InAlTe3 (P2_1/c) was studied in DFT (PBEsol), where its hole mass (harmonic mean over directions) equals 0.590 m_e, its shear modulus (Hill average) equals 9.85 GPa, its Young's modulus (Hill average) equals 25.78 GPa, its Poisson's ratio (Hill average) equals 0.309 and its longitudinal speed of sound in a polycrystal equals 2.609 km/s.

A (110)-oriented surface of Ba4SbS2 (Cmcm) (8.9-Å-thick slab) was studied in r²SCAN+D4 (remark: doubtful: it includes the strain energy of another functional's geometry), where its surface energy equals 0.54 J/m².

A (11-20)-oriented surface of ordered ScTe0.5S0.5 (P6_3/mmc) (9.5-Å-thick slab) was studied in DFT (r2SCAN), where its density of states within about 0.4 eV of the Fermi level equals 0.560 states/eV per atom.

Within HISS, the (010) surface of TiIr5 (Cmmm) (11.6 Å film) is found to have a computed band gap of 0.00 eV.

Mg6SSe5 (C2/m) was studied in hybrid DFT (HSE06), where its computed smallest direct gap equals 2.886 eV and its hole mass (harmonic mean over directions) equals 0.390 m_e.

Within hybrid DFT (HSE06), Sb substituting for Sn (next to 3 Br and 3 I) in Sn3Br2I4 (P-3m1) (1 in 12) (remark: doubtful: the moment doesn't fit the electron count, so bands are partly filled on this k-mesh) is found to have a computed widest gap near the Fermi level of 1.464 eV, a computed gap between filled and empty levels of 0.000 eV, a net spin moment of the cell of 0.501 μB and a largest spin moment on one atom of 0.255 μB.

Within AM05, a neutral Te vacancy (site 1 of 2) in Pb7Se4Te3 (Immm) (28-atom cell, from the pure elements) (remark: doubtful: it includes the strain energy of another functional's geometry) is found to have a formation energy of 2.17 eV.

A zinc-on-gold substitution in BaAuCu (P-6m2) (1/8 substitution) was studied in DFT (PBEsol) (remark: doubtful), where its density of states within about 0.4 eV of the Fermi level equals 0.437 states/eV per atom.

The (001) surface of NiCu2Sn4 (C2/m) (10.3 Å film) was studied in hybrid DFT (HSE06), where its work function equals 4.34 eV.

Within DFT (r2SCAN), a neutral niobium antisite on the molybdenum site in NbMoO4 (I-4m2) (30-atom simulation cell, with respect to the elemental phases) is found to have a formation energy of -2.74 eV.

Within r²SCAN+D3(BJ)-ATM, a tungsten-on-niobium substitution in Cs2AgNbSe4 (Fddd) (1/4 substitution) is found to have a net spin moment of the cell of 1 μB and a largest spin moment on one atom of 0.613 μB.

A copper-on-titanium substitution in baddeleyite titania (1/8 substitution) was studied in hybrid DFT (HSE06) (remark: doubtful: it includes the strain energy of another functional's geometry), where its substitution energy equals 11.16 eV.

A sulfur-on-fluorine substitution in InCdGaF6 (P312) (1/18 substitution) was studied in DFT (r2SCAN) (remark: doubtful: the result may have an error that comes from the set-up or the analysis), where its largest spin moment on one atom equals 0.241 μB.

MgAg2SnS4 (P-42m) was studied in DFT-LDA, where its computed widest gap near the Fermi level equals 0.439 eV and its computed gap between filled and empty levels equals 0.439 eV.

Within r²SCAN+rVV10, a lead-on-silver substitution in AgCuSn (F-43m) (1/8 substitution) is found to have a substitution energy of 0.12 eV.

Within hybrid DFT (HSE06), a neutral native selenium interstitial in ordered ZnS0.375Se0.5Te0.125 (Pm) (calculated in a cell of 32 atoms) is found to have a computed widest gap near the Fermi level of 1.941 eV and a computed gap between filled and empty levels of 1.941 eV.